Computed values

- short-circuited Pt/KNbO3/Pt heterostructure (tetragonal P4mm film, all layers (001)-oriented), film 16 cation planes thick, bottom/top terminal layers NbO2/KO, fcc Pt electrodes adopting the film's in-plane lattice parameter, abrupt, single-domain, polarization directed toward the upper interface, layer count begins at the interface the polarization points away from: r2SCAN+rVV10 (remark: not checked against measurements) mean cation Bader charge q_Bader in cation plane 7 2.85 e, mean cation Bader charge q_Bader in cation plane 8 0.83 e, mean cation Bader charge q_Bader in cation plane 9 2.84 e, mean cation Bader charge q_Bader in cation plane 10 0.83 e, mean cation Bader charge q_Bader in cation plane 11 2.85 e, mean cation Bader charge q_Bader in cation plane 12 0.83 e
- a shorted capacitor of wurtzite Al0.67Sc0.33N (0001) between Mo(110) electrodes, 8 cation planes thick, ordered alloy with zigzag chains of the rarer cation, bcc Mo strained to fit the film, single domain, with Ga in place of all the outermost cations at its top interface, polarized away from the top interface, planes counted from the interface that the polarization points away from: r2SCAN+rVV10 (remark: not checked against measurements; an interface reacted) mean cation Bader charge q_Bader in cation plane 7 2.23 e, mean cation Bader charge q_Bader in cation plane 8 2.04 e
- (0001)-oriented wurtzite-type Al0.75Y0.25N between Hf(0001) electrodes at zero bias, 8 cation planes thick, ordered alloy, zigzag chains of the rarer cation, strained hcp Hf (film lattice), single domain, planes indexed from the interface at the tail of the polarization arrow: r2SCAN+rVV10 (remark: not checked against measurements; the electrode is strained by up to 5.0%; an interface reacted) mean cation Bader charge q_Bader in cation plane 7 2.25 e, mean cation Bader charge q_Bader in cation plane 8 1.10 e
- (001)-oriented polar orthorhombic Hf0.5Zr0.5O2 (space group Pca2_1) between short-circuited titanium-terminated TiN(111) electrodes, 8 cation planes thick, ordered alloy, rock-salt TiN strained to fit the film, abrupt single-domain model, polarization counted from cubic fluorite, with Nb in place of the metal of the electrode's first plane at its top interface, polarized toward the top interface, planes counted from the interface that the polarization points away from: r2SCAN+rVV10 (remark: not checked against measurements) mean cation Bader charge q_Bader in cation plane 7 2.66 e, mean cation Bader charge q_Bader in cation plane 8 2.16 e
- a shorted capacitor of polar (Pca21) Hf0.5Zr0.5O2 (001) between Mo(110) electrodes, 8 cation planes thick, ordered alloy, bcc Mo strained to fit the film, abrupt single-domain model, polarization counted from cubic fluorite, with Ta in place of the metal of the electrode's first plane at its top interface, polarized toward the top interface, planes counted from the interface that the polarization points away from: r2SCAN+rVV10 (remark: not checked against measurements) mean cation Bader charge q_Bader in cation plane 7 2.66 e, mean cation Bader charge q_Bader in cation plane 8 2.17 e
- MFM capacitor at V = 0 (film: Pca21 ZrO2 (001), both electrodes: Mo (110)), 8 cation planes thick, bcc Mo strained to fit the film, abrupt single-domain model, polarization counted from cubic fluorite, with 1/2 O added and 1/2 H added for each outermost cation at its top interface, polarized toward the top interface, planes counted from the interface that the polarization points away from: r2SCAN+rVV10 (remark: not checked against measurements) mean cation Bader charge q_Bader in cation plane 7 2.68 e, mean cation Bader charge q_Bader in cation plane 8 2.51 e
- a shorted capacitor of tetragonal (P4mm) PbTiO3 (001) on SrO-ended SrRuO3(001) and under Ir(001), 17 cation planes thick, ending in TiO2, cubic perovskite SrRuO3 and fcc Ir strained to fit the film, abrupt single-domain model, polarized away from the top interface, reached by spontaneous reversal from the opposite polarity, planes counted from the interface that the polarization points away from: r2SCAN+rVV10 (remark: not checked against measurements) mean cation Bader charge q_Bader in cation plane 7 2.30 e, mean cation Bader charge q_Bader in cation plane 8 1.43 e, mean cation Bader charge q_Bader in cation plane 9 2.30 e, mean cation Bader charge q_Bader in cation plane 10 1.43 e, mean cation Bader charge q_Bader in cation plane 11 2.30 e, mean cation Bader charge q_Bader in cation plane 12 1.43 e